| Compound | System | Functional | Remark | Result |
|---|---|---|---|---|
| GaSe multilayer of 4 layers with stacking sequence AbbA, CaaC, AbbA, BaaB | sites lettered from the bottom, anions in capitals | rev-vdW-DF2 with spin-orbit coupling | not checked against measurements | mean electrostatic potential at layer 2's atoms minus layer 1's (from the bottom) 38.6 mV; mean electrostatic potential at layer 3's atoms minus layer 2's (from the bottom) -25.9 mV; mean electrostatic potential at layer 4's atoms minus layer 3's (from the bottom) -12.4 mV |
| 5-layer stack of InSe in AbbA CaaC BccB CaaC AbbA stacking | sites lettered from the bottom, anions in capitals | rev-vdW-DF2 | not checked against measurements | mean electrostatic potential at layer 2's atoms minus layer 1's (from the bottom) 30.2 mV; mean electrostatic potential at layer 3's atoms minus layer 2's (from the bottom) 12.6 mV; mean electrostatic potential at layer 4's atoms minus layer 3's (from the bottom) -12.6 mV; mean electrostatic potential at layer 5's atoms minus layer 4's (from the bottom) -30.3 mV |